We ran GGA-PBEsol on GeVCSn (space group P3m1) (on the lattice of GeSiCSn) (remark: doubtful: the result may have an error that comes from the set-up or the analysis) and found that its average V-site bond length (first coordination sphere) is 2.291 Å.
When VO₂(B) (space group C2/m) is calculated with GGA-PBEsol, the average V-site bond length (first coordination sphere) is 1.902 Å.
We ran GGA-PBE on V5O12 (space group C2) and found that its average V-site bond length (first coordination sphere) is 1.890 Å.